Calculated properties

## chalcopyrite CdSiP2
HSE06+D3 results
computed band gap: 1.92 eV
experimental value: band gap 2.2 eV

## cubic GeTe in Fm-3m
HSE06 results
computed band gap: 0.49 eV
experimental value: GeTe (R3m): optical gap 0.8 eV (crystalline, approximate absorption edge, probably Burstein-shifted above the true gap)

## CaHg2Bi in I4/mmm, #139
r²SCAN+rVV10 results
computed band gap: 0.00 eV

## [BO2(OH)](HNO3)15(XeF2)16 in Cm, #8
HSE06 results
computed band gap: 4.19 eV

## Pd7Ag in Fm-3m, #225
r²SCAN results
computed band gap: 0.00 eV

## Ca7MgZr12O32 in Cm, #8
HSE06 results
computed band gap: 5.38 eV

## NaMgAs in P4/nmm, #129
HSE06 results
computed band gap: 1.78 eV

## Bi2In4Te9 in P2_1/m, #11
HSE06+D3 results
computed band gap: 0.86 eV